Simulation summary

According to optPBE-vdW, TeSe2 (space group C2) (-1.6% uniaxial strain along [010]) (remark: doubtful: it relaxed to a cell whose proportions differ from the given one's by over 8%) has a lowest optical phonon at the zone centre (negative if imaginary) of 98.28 cm⁻¹. At the r2SCAN level, orthorhombic magnesium germanium nitride shows a lowest optical phonon at the zone centre (negative if imaginary) of 167.3 cm⁻¹, a mean electronic relative permittivity of 4.641 and a long-wavelength refractive index (mean over directions) of 2.154. At the r2SCAN level, Cu2MgSiTe4 (space group I-42m) shows a lowest optical phonon at the zone centre (negative if imaginary) of 51.78 cm⁻¹. At the r2SCAN level, Ga4SiGe3O14 (space group R-3m) shows a lowest optical phonon at the zone centre (negative if imaginary) of -151.3 cm⁻¹, a mean electronic relative permittivity of 4.291 and a long-wavelength refractive index (mean over directions) of 2.071. At the PET-OMAD-S (machine-learned potential) level, Ga6N4PAs (space group P3m1) shows a lowest optical phonon at the zone centre (negative if imaginary) of 54.80 cm⁻¹. At the PBEsol level, YSc5AlN7 (space group R3m) (-2% uniaxial strain along [1-100]) shows a lowest optical phonon at the zone centre (negative if imaginary) of 86.50 cm⁻¹. According to PET-MAD-S 1.6 (machine-learned potential), InCuCa2S4 (space group I-42m) has a lowest optical phonon at the zone centre (negative if imaginary) of 71.33 cm⁻¹, a mean lattice thermal conductivity at 300 K of 2.349 W/(m K), a lattice thermal conductivity across the c axis at 300 K of 2.800 W/(m K), a lattice thermal conductivity along the c axis at 300 K of 1.446 W/(m K) and a mean lattice thermal conductivity at 300 K with a single isotope of each element of 2.356 W/(m K). At the PBEsol level, Al7Ti (space group P2/m) shows a lowest optical phonon at the zone centre (negative if imaginary) of 100.5 cm⁻¹, an electron-phonon coupling constant λ of 0.414 and an electrons' mean free path at 300 K of 9.216 nm. According to r2SCAN+D3(BJ), ordered In0.25Al0.75P0.75As0.25 (space group P3m1) has a lowest optical phonon at the zone centre (negative if imaginary) of 57.67 cm⁻¹, a mean electronic relative permittivity of 7.975, a long-wavelength refractive index (mean over directions) of 2.824 and a birefringence (extraordinary less ordinary index) of 0.080. At the HSE06 level, ordered Hf0.5Zr0.5Mn2 (space group F-43m) (remark: doubtful) shows a lowest optical phonon at the zone centre (negative if imaginary) of 98.82 cm⁻¹. At the r2SCAN level, 2H-YCuO2 (space group P63/mmc) (+1% biaxial strain in the (0001) plane) shows a lowest optical phonon at the zone centre (negative if imaginary) of 38.42 cm⁻¹, a mean electronic relative permittivity of 4.621, a long-wavelength refractive index (mean over directions) of 2.150 and a birefringence (extraordinary less ordinary index) of -0.159. According to PBEsol, Ru2HfAs2 (space group I4/mmm) has a lowest optical phonon at the zone centre (negative if imaginary) of 47.95 cm⁻¹.